First-principles data

rutile-structured TiO2 with Ti-site Sn substitution (1 in 8 f.u.), fully strained epitaxial (110) film on SnO2, monoclinic Cm phase, ideal rutile axes, a ≤ b by LDA (remark: not checked against measurements; undoped rutile TiO2 comes out much too soft; includes local shifts around the defects) => average Ti polar off-centering along a 0.050 Å, mean polar displacement Δ_Ti along b 0.050 Å, mean polar off-centring of titanium along the c axis 0.154 Å
pristine (010) facet of Pnma NiSi (smallest lattice constant b), Si atom (bonded to C and 3 Cl, and to Si of the surface) of intact adsorbed SiMeCl3, adsorbate coverage of 0.89 per nm² by PBEsol ΔSCF on r2SCAN+rVV10 geometries (remark: its lab check passed, but had no case like this; the thin slab distorts; the surface is metastable, as it has a lower form; at best metastable, as a reacted form is lower) => Si 2p3/2 XPS peak position on a Fermi-referenced binding-energy scale calibrated with one measured line 101.35 eV, binding energy offset of the silicon 2p3/2 photoemission peak from the substrate's own peak 1.58 eV
Ne + Ta system (two neutral atoms in free space), lowest electronic state obtained, classical binary collision, repulsive part of the potential only, energy in the centre-of-mass frame by scalar-relativistic ωB97M-V (remark: not checked against measurements) => transport cross section at 100 eV 3.28 Å², transport cross section at 300 eV 1.95 Å², transport cross section at 1000 eV 1.02 Å², transport cross section at 3000 eV 0.509 Å²
monoclinic P21/c Hf0.5Zr0.5O2 with 9.38% cation-site Mn doping and 4.69% of O sites vacant for charge compensation, σ = 0, single SQS configuration, Zr15Hf14Mn3O61 by r2SCAN+rVV10 => monoclinic angle 98.9 °, volume per cation site 34.61 Å³, net spin magnetic moment of the simulation cell, parallel initial spins 15 μ_B
amorphous In-Ga-Zn oxide (In:Ga:Zn = 3:1:1), O atom (bonded to 2 In and 2 Zn at 1.95 to 2.18 Å), defect-free, quenched sample 3 by r2SCAN (remark: such values missed their lab check; a learned potential made the glass) => electric quadrupole coupling constant C_Q of the O-17 nucleus -2.11 MHz, EFG asymmetry parameter η 0.41
bare W(110), reaction [I]* + HfCl4 → Cl* + [I]HfCl3* at a full inhibitor layer of iodoethane (bound by EtI → C2H4* + I* + ½ H2; 2.7 per nm²), less one molecule per cell,, 1.48 nm² cell, gas at 10 Pa by transition-state theory on rev-vdW-DF2//r2SCAN+rVV10 (remark: not checked against measurements; the reference layer relaxed to a lower form; with estimated vibrations) => Arrhenius activation energy of the surface reaction starting from the adsorbed state at 250 °C 0.41 eV, log10 of the rate constant from the adsorbed state in s⁻¹ at 250 °C 9.2, base-10 logarithm of the reverse rate coefficient in s⁻¹ at 250 °C 6.2, log10 of the forward rate per site in s⁻¹ at 250 °C, ignoring the reverse reaction 4.1
amorphous SiO2 with 4.1 OH per nm², etch step (*O)2SiF2 + HF(g) + H2O(g) → (*O)SiF3 + *OH + H2O(g) (HF breaking the Si-O back bond, with H2O as the proton's relay), at a site where one Si atom starts bonded to F at 1.58, F at 1.58, O at 1.59, O at 1.61 Å, 1.45 nm² cell by r2SCAN+rVV10 (remark: not checked against measurements; a better way to the gas may need less; one patch of a glass that a learned potential made; one site of one small amorphous model; the reference surface relaxed to a lower form; the surface is metastable, as it has a lower form) => product desorption energy 0.76 eV
loss of one H atom from adsorbed CH3CH(CH3)NCHCNC(CH2)CH3 to the Ni(111) surface, leaving CH3CH(CH3)NCHCNC(CH2)CH2* and H* by optB88-vdW//rev-vdW-DF2 (remark: not checked against measurements) => reaction energy for separately adsorbed reactants and products -0.12 eV
one additional In atom in an sp²-bonded amorphous BN network, q = +1 e, averaged over the simulation cells by HSE06 on r2SCAN geometries (remark: not checked against measurements; the glass is a bond-switching model) => migration barrier over 10 Å from the lowest-energy site 3.80 eV
Ti solute at the (20-21)[1-210] symmetrical tilt grain boundary in hcp Ru, Ru-site substitution, d = 2.4 Å from the GB plane, GB area per solute 0.72 nm² by r2SCAN (remark: this method missed its lab check) => segregation energy from substitutional solution in bulk ruthenium (negative when the solute is bound) -0.02 eV
freestanding (110)-oriented tetragonal HfO2 (P42/nmc) thin film with a thickness of 6 cation layers, reference cell for hkl: 3.6 × 3.6 × 5.2 Å, adsorbate loading per face: 4 H2O per 26 Å² by HSE06 on r2SCAN+rVV10 geometries (remark: not checked against measurements; some molecules are loosely bound and turn easily; sensitive to the arrangement of H) => magnitude of the vacuum-level step across the film 0.01 eV
bare Si0.5Ge0.5(100), with buckled dimers (p(2×2)), reaction Si2H6 → SiH2(SiH3)* + H*, 1.22 nm² cell by optB88-vdW//r2SCAN+rVV10 (remark: r2SCAN+rVV10 missed its lab check on barriers; a lower path may exist; one random arrangement of the alloy) => energy barrier with respect to the adsorbed state 0.34 eV, transition-state energy relative to the separated reactants -0.27 eV
gas-phase reaction SnH3Et → SnH2Et + H by CCSD(T)//PBE0-D3(BJ) => reaction enthalpy for bond cleavage at 298 K 319.7 kJ mol⁻¹
hydrolytic Si–N scission mediated by aqueous H3PO4 in a Si(NH2)2(OH)-NH2 cluster representing silicon nitride, extra explicit waters: 3, etchant: 1 M, mechanism: associative by ωB97M-V/SMD//B3LYP-D4 (remark: this method missed its lab check) => complexation free energy at 25 °C (reactant complex minus separated reactants) -11.6 kJ mol⁻¹, activation free energy from the separated reactants to the first transition state (Si–O bond formation) at 25 °C 6.4 kJ mol⁻¹, free energy of intermediate 1 (adduct) at 25 °C with respect to the separated reactants -11.6 kJ mol⁻¹, relative Gibbs energy of the adduct INT2 (25 °C, separated reactants as zero) -70.1 kJ mol⁻¹, free energy at 25 °C of the third activated complex (cleavage of the Si-N bond) with the separated reactants taken as zero -37.2 kJ mol⁻¹, Gibbs free energy of the product complex relative to the separated reactants at 25 °C -114.3 kJ mol⁻¹
one Mg atom on free-standing monolayer 1H-WSe2 with one Se vacancy in the upper face by HSE06+rVV10 on r2SCAN+rVV10 geometries (remark: the same calculation in r2SCAN+rVV10 missed its lab check) => adsorption energy at the most stable site, relative to the isolated atom (positive = bound) 1.64 eV, energy at the most stable site relative to an adatom on the pristine sheet -1.34 eV
F-terminated α-Al2O3(0001) (10.2 F/nm²), reaction AlI2* + F* → Al vacancy + AlFI2(g) at a top Al atom (originally bonded to 3 F and 3 O), with surface reconstruction, 1.37 nm² surface cell by ωB97M-V//r2SCAN+rVV10 (remark: not checked against measurements; a state may be metastable; the starting site has a lower form; the surface has many rebuilt forms, and lower ones may exist) => desorption energy of the volatile etch product 4.69 eV
HfO2 (monoclinic, (010) orientation) between TiN(001) electrode layers, N atom (bonded to 4 Ti at 1.95 to 2.12 Å; 2.2 Å from the defect's centre; in the electrode's outer plane) at a Ti vacancy (in the electrode's outer plane) in a stack by PBEsol ΔSCF on r2SCAN geometries (remark: atoms' shifts narrowly missed their lab check; one small model of the interface; the stack has a lower, rebuilt form) => Fermi-level-referenced N 1s binding energy (calibrated with one measured line) 396.24 eV, N 1s BE shift vs. the mean BE inside the defect-free electrode -1.02 eV, initial-state part of ΔE_B(N 1s) w.r.t. the mean E_B of interior electrode sites with the defect absent -0.91 eV, N 1s final-state shift vs. the mean peak position in the electrode interior in the absence of the defect -0.11 eV
fifth transition state in the aqueous cleavage of the Si-N bond of SiF2-NH in the ring SiF2NH(SiH2NH)2 (a cluster model of silicon nitride) by acid hydrolysis with H3O⁺, 3 further explicit waters, etchant at 1 mol/L, associative path; at this point: Si-O forms by B3LYP-D4/C-PCM => length of the Si–N bond to the leaving group 1.836 Å, imaginary frequency (absolute value) 83 1/cm, silicon–oxygen separation along the forming bond 2.893 Å, ∠(forming bond, bond to LG) 163 °
gas-phase DEA reaction e⁻ + RuF → Ru⁻ + F by ωB97M-V//ωB97X-D3(BJ) (remark: not checked against measurements; unsure, as CCSD(T) disagrees; includes a large, rough spin-orbit shift; an atom's spin-orbit lowering may be too small) => thermochemical threshold at 0 K 3.61 eV
clean molybdenum (110) surface, reaction Hf(OtBu)4 → Hf(OtBu)3* + OtBu* (Hf(OtBu)4 = tetrakis(tert-butoxo)hafnium), supercell area 1.54 nm², p_gas = 10 Pa by transition-state theory on r2SCAN+rVV10 (remark: this method missed its lab check on sticking probabilities) => Arrhenius activation energy of the surface reaction starting from the adsorbed state at 250 °C 0.44 eV, log10 of the attempt frequency for reaction from the adsorbed state in s⁻¹ at 250 °C 13.6, log10 of the rate constant from the adsorbed state in s⁻¹ at 250 °C 9.3, base-10 logarithm of the reverse rate coefficient in s⁻¹ at 250 °C 2.3, base-10 logarithm of the reactive sticking coefficient, 250 °C 0.0
gas-phase dissociative electron attachment e⁻ + TiCl3(NEt2) → TiCl2(NEt2)⁻ + Cl by r2SCAN-D4//ωB97X-D3(BJ) (remark: not checked against measurements) => thermochemical threshold at 0 K 3.34 eV
CH3N(CH2)CH2/Al3Sc(111) with mixed Al/Sc termination by rev-vdW-DF2 => minimum adsorbate–surface C–Al distance 2.16 Å, minimum adsorbate–surface C–Sc distance 2.60 Å, minimum adsorbate–surface N–Sc distance 2.17 Å, C–N bond length in the adsorbate 1.47 Å
dissociation of ReF4⁻ into ReF3 and F⁻ in the gas phase by ωB97M-V//ωB97X-D3(BJ) (remark: not checked against measurements; a ground state's spin is unsure) => D(0 K) 4.37 eV
the reaction CH2C(O)O* → CH2* + CO2* on Cu(111) by optB88-vdW//rev-vdW-DF2 (remark: the same calculation in rev-vdW-DF2 missed its lab check) => activation energy from the adsorbed reactant 1.11 eV